| Formula | Symmetry | System | Method | Remark | E_surf [J m-2] |
|---|---|---|---|---|---|
| MnFe7 | Cmmm | (010) surface plane, 7.9 Å film | SevenNet-l3i5 (machine-learned potential) | - | 1.85 |
| Cd2Zn3S3Se2 | Imm2 | (100) surface plane, 7.9 Å film | DFT-PBEsol | - | 0.41 |
| AgBi2Se3Cl | P2_1/m | (010) surface plane, 4.1 Å film | MS1 | doubtful: it includes the strain energy of another functional's geometry | 0.16 |
| MnCu3Al6 | P3m1 | (11-20) surface plane, 8.2 Å film | hybrid DFT (HSE06) | doubtful: it includes the strain energy of another functional's geometry | 1.06 |
| Co3Si | Cmcm | (110) surface plane, 14.2 Å film | hybrid DFT (HSE06) | doubtful: it includes the strain energy of another functional's geometry | 1.46 |
| Ni3Sn-type La3Al | - | (0001) surface plane, 13.4 Å film | SevenNet-0 (machine-learned potential) | - | 0.49 |
| NiAgCu5 | I4mm | (100) surface plane, 5.3 Å film | DFT-PBEsol | - | 1.82 |
| Cu3Al2 | R-3m | (10-11) surface plane, 4.7 Å film | EAM (force field) | - | 1.32 |
| Hg5S2Te3 | I-4m2 | (100) surface, 8.9 Å film | hybrid DFT (HSE06) | doubtful: it includes the strain energy of another functional's geometry | 0.11 |
| Ti6PtTe2 | P-62m | (10-10) surface plane, 6.2 Å film | DFT-PBEsol | - | 1.40 |
| FePt2Ni8 | C2/m | (100) surface plane, 6.2 Å film | DFT (r2SCAN) | - | 2.33 |
| Pd4Cu5 | Immm | (001) surface, 10.6 Å film | PET-MAD-S 1.6 (machine-learned potential) | - | 1.69 |
| V7Sn | I4/mmm | (100) surface plane, 4.3 Å film | DFT-PBEsol | - | 2.26 |
| GaAl4As2Sb3 | I-4m2 | (100) surface plane, 4.2 Å film | DFT (r2SCAN) | - | 0.55 |
| MgCdSSe | P4/mmm | (110) surface plane, 10.9 Å film | PBEsol+D3(BJ) | doubtful: it includes the strain energy of another functional's geometry | 0.70 |
| Ba2Se3 | Cmc21 | (010) surface, 4.4 Å film | DFT-PBEsol | - | 0.25 |
| Ca5ZnIn4 | P4/mmm | (110) surface, 10.7 Å film | hybrid DFT (HSE06) | doubtful: it includes the strain energy of another functional's geometry | 0.65 |
| AuSnSb2 | Cmmm | (100) surface, 5.9 Å film | hybrid DFT (HSE06) | doubtful: it includes the strain energy of another functional's geometry | 0.25 |
| Co4ZnAl5 | P4/mmm | (110) surface, 6.0 Å film | vdW-DF | doubtful: it includes the strain energy of another functional's geometry | 1.62 |
| HfTiCu | P4/nmm | (110) surface plane, 4.3 Å film | MACE-MPA-0 (machine-learned potential) | - | 1.61 |
| Ag3In | P63/mmc | (10-10) surface, 10.2 Å film | WC | doubtful: it includes the strain energy of another functional's geometry | 0.84 |
| Sc3Rh4Zn | R-3m | (10-10) surface plane, 6.4 Å film | DFT (r2SCAN) | - | 2.01 |
| FeSO4 | Pmn21 | (100) surface, 5.9 Å film | hybrid DFT (HSE06) | not the ground state | 0.34 |
| KCNSe | P2_1/c | (010) surface plane, 3.7 Å film | hybrid DFT (HSE06) | - | 0.11 |
| Ba8Ca | I4/mmm | (110) surface plane, 9.0 Å film | r2SCAN+SOC | doubtful: it includes the strain energy of another functional's geometry | 0.32 |
| Sc2Te | C2/m | (100) surface, 7.5 Å film | DFT (r2SCAN) | doubtful: it includes the strain energy of another functional's geometry | 0.62 |
| TaAuAl | P4/nmm | (001) surface plane, 8.7 Å film | PET-OMat-S (machine-learned potential) | - | 0.82 |
| Zr4Al | I4/m | (001) surface plane, 6.4 Å film | hybrid DFT (HSE06) | doubtful: it includes the strain energy of another functional's geometry | 1.57 |
| ZrMnRh2 | Fm-3m | (110) surface plane, 8.9 Å film | hybrid DFT (HSE06) | doubtful: it includes the strain energy of another functional's geometry | 1.97 |
| BaHfSe3 | Cmcm | (110) surface plane, 10.0 Å film | HISS+SOC | doubtful: it includes the strain energy of another functional's geometry | 0.31 |
| MgSc2In | Pmmm | (110) surface, 5.2 Å film | SG4 | doubtful: it includes the strain energy of another functional's geometry | 1.23 |
| SnAu | Pm-3m | (110) surface plane, 9.9 Å film | PET-MAD-S 1.6 (machine-learned potential) | - | 0.41 |